Calculated properties

According to harmonic transition-state theory on r²SCAN+rVV10//rev-vdW-DF2, the reaction SiH3OCH(CH2N(CH3)2)(CH3)* → dmap* + SiH3* on Ni/Si-terminated NiSi(010) (axes b < a < c) (dmap: 1-dimethylamino-2-propoxide) (remark: the same calculation in rev-vdW-DF2 missed its lab check on barriers; a pose with a barely broken bond is lower; the saddle has no imaginary mode on a rigid slab; the barrier may be too low, as DFT didn't follow the whole path; it probably has a faster way to split) has a log10 of the reverse rate constant in s⁻¹ at 300 °C, per site at unit coverages of 4.0.
According to DFT (r2SCAN), the coincidence interface of tetragonal MoSi2(110) with β-Si3N4(0001) (near-coincidence 3:1 cell, rotated through 29.9°, Si3N4 layer under 3.1% and 2.8% in-plane strain) (remark: this method missed its lab check; an idealized interface; a lower structure may exist) has a work of adhesion of 2.25 J m⁻² and a work of separation, with each side retaining its own interfacial atoms of 2.25 J m⁻².
At the binary-encounter-Bethe (BEB) theory on Hartree-Fock orbitals with an ωB97M-V threshold level, gaseous LaMe (name: methyllanthanum) (remark: not checked against measurements; its ionization threshold is unsure; Hartree-Fock's electronic state may differ from DFT's) shows a total electron impact ionisation cross-section at 8 eV of 2.86 Å², a total electron impact ionisation cross-section at 10 eV of 4.58 Å², a total electron impact ionisation cross-section at 12 eV of 6.01 Å², a total electron impact ionisation cross-section at 15 eV of 7.59 Å², a total electron impact ionisation cross-section at 20 eV of 9.51 Å² and a total electron impact ionisation cross-section at 30 eV of 11.2 Å².
At the transition-state theory on rev-vdW-DF2//r²SCAN+rVV10 level, the reaction N-[C2H6ClSi]* + MoCl5 → N-MoCl4* + [C2H6ClSi]Cl at a full inhibitor layer of dichlorodimethylsilane (bound by SiMe2Cl2 + H* → SiC2H6Cl* + HCl; 2.6 per nm²) on amorphous Si3N4, surface groups: 4.3 NH2/nm² + 4.3 NH/nm² (A = 1.16 nm², P = 10 Pa) (remark: not checked against measurements; from a constrained structure, not a true saddle; its edge-sharing tetrahedra may be unusually reactive; its electronic state is in doubt; one patch of a glass that a learned potential made; the slab has a lower form; with estimated vibrations) shows a log10 of the surface reaction rate constant relative to the adsorbed state, k in s⁻¹, T = 400 °C of -15.9.
At the CCSD(T)//ωB97X-D3(BJ) level, the gas-phase dissociation GaEtCl2 → GaEtCl + Cl (remark: not checked against measurements) shows a 0 K bond dissociation energy of 4.39 eV.
According to optB88-vdW//rev-vdW-DF2, the reaction Al(CH3CH(CH3)O)(C2H5)* → Al(CH3CH(CH3)O)* + C2H5* on Al-terminated Al3Ti(110) (remark: this method puts whole depositions too far uphill) has a reaction energy relative to isolated adsorbed species, without coadsorbate interactions of 0.98 eV.
At the DFT (r2SCAN) level, a Zn atom (bonded to 4 O; 2.53 Å from the defect) at interstitial H (charge +1; as a hydroxyl; nearest metals In at 2.5 Å, Zn at 2.5 Å, Zn at 2.5 Å, Zn at 2.7 Å and In at 2.8 Å) in a-InGaZnO (In:Ga:Zn = 1:1:4) (remark: such values missed their lab check; a learned potential made the glass; includes a lasting rearrangement of the glass) shows a ⁶⁷Zn quadrupolar coupling constant C_Q of -25.5 MHz and a η (EFG) of 0.35.
At the r²SCAN+rVV10 level, a theta-Al2O3 (001) slab model (space group C2/m, 6 cation layers, no substrate) (ε∥ = +2% (biaxial), both faces clean, (hkl) in the 11.8 × 2.9 × 5.6 Å setting) (remark: not checked against measurements) shows a surface energy per unit area (mean of both faces, relative to the equally strained crystal) of 2.1 J m⁻², an energy relative to the bulk α (corundum, R-3c) phase without strain of 490.5 meV per cation, an energy of the equally strained crystal that it was cut from relative to the bulk α (corundum, R-3c) phase without strain of 102.0 meV per cation and a magnitude of the vacuum-level step across the film of 0.00 eV.
At the HSE06 on r²SCAN geometries level, an O atom (bonded to 2 In and 1 Zn at 1.94 to 2.10 Å) in a-InGaZnO (In:Ga:Zn = 5:1:3) (quenched sample no. 4, free of defects) (remark: such values missed their lab check; a learned potential made the glass) shows a ¹⁷O C_Q of 4.25 MHz.
According to scalar-relativistic PBE0, an isolated pair of neutral Rh and Lu atoms (lowest electronic state found, relative to the separate atoms) (remark: not checked against measurements) has a V(r = 0.35 Å) of 10616.4 eV, a V(r = 0.4 Å) of 7247.8 eV, a V(r = 0.45 Å) of 5050.8 eV, a V(r = 0.5 Å) of 3536.1 eV, a V(r = 0.6 Å) of 1860.1 eV and a V(r = 0.7 Å) of 1050.5 eV.
According to transition-state theory on r²SCAN+rVV10, the reaction O-H* + AsH3 → O-AsH2* + H2 on amorphous SiO2 with 4.1 OH per nm² (1.45 nm² cell, gas at 10 Pa) (remark: this method missed its lab check on sticking probabilities; one patch of a glass that a learned potential made; the slab has a lower form; with estimated vibrations) has an Arrhenius activation energy for reaction from the adsorbed state (250 °C) of 2.70 eV, a log10 of the attempt frequency for reaction from the adsorbed state in s⁻¹ at 250 °C of 12.0, a log10 of the surface reaction rate constant relative to the adsorbed state, k in s⁻¹, T = 250 °C of -14.0, a common logarithm of the rate coefficient for the reverse process (per second) at 250 °C of -6.0 and a log10 of the reaction probability per surface collision at 250 °C of -25.7.
At the r²SCAN ΔSCF level, a C substitutional on O paired with a C substitutional on O (CO–CO) in monoclinic gallium oxide (charge +2, on the O site with 3 Ga at 1.84 to 1.94 Å, atom: C with 1 C at 1.25 Å and 1 Ga at 2.01 Å, part of the defect) (remark: such values missed their lab check) shows an initial-state contribution to the C 1s core-level shift relative to interstitial C in charge state +4 of -6.04 eV.
According to r²SCAN+rVV10, wurtzite GaN with Sc on 25% of the cation sites ((0001) film at +2% biaxial strain, one quasi-random Ga36Sc12N48 cell, lowest unconstrained path found for polarization reversal in 48 formula units) has a saddle-point volume per cation site of 24.64 Å^3, a saddle-point c/a ratio of 1.538 and a computed electronic band gap (at the transition state) of 2.4 eV.
At the r²SCAN+rVV10 level, Cl adsorbed on clean Pt(111), coverage 3.7 nm⁻² (0.80 nm² supercell) (remark: from a provisional projection; r2SCAN+rVV10's magnetism here may be an artefact) shows a mean Cl-Pt ICOHP for added Cl bonded to 2 Pt of -2.12 eV and a ⟨ICOBI⟩(Cl–Pt), added Cl, CN_Pt = 2 of 0.32.
At the r²SCAN ΔSCF on r²SCAN+rVV10 geometries level, an O atom (bonded to H and C; donating an H bond to N) of intact adsorbed EtCOOH on pristine TiN(100) (surface coverage 0.86 nm⁻²) (remark: not checked against measurements; at best metastable, as a reacted form is lower; the hole is probably overscreened in this small cell) shows a core-level O 1s binding-energy shift (relative to O bonded to H and C in gaseous EtCOOH, after adding the adsorbate-free surface's work function) of -3.49 eV and a final-state (screening) part of the O 1s shift (relative to O bonded to H and C in gaseous EtCOOH, after adding the adsorbate-free surface's work function) of -3.24 eV.
According to LAK on r²SCAN geometries, an H atom (of a hydroxyl; nearest O at 0.966 and 2.46 Å; its O has Ga at 1.88 Å (which has 4 O), Ga at 2.04 Å (5 O)) at interstitial H (charge -1; as a hydroxyl; nearest metals Ga at 2.5 Å, Ga at 2.6 Å, Ga at 2.9 Å, Ga at 3.0 Å and Zn at 3.2 Å) in a-InGaZnO (In:Ga:Zn = 1:2:1) (remark: such values missed their lab check, which had only other elements; a learned potential made the glass; metals trap two of the electrons, and in HSE06 such forms are almost never as stable as charge +1) has a ²H quadrupole coupling constant C_Q of 0.296 MHz and a η (EFG) of 0.08.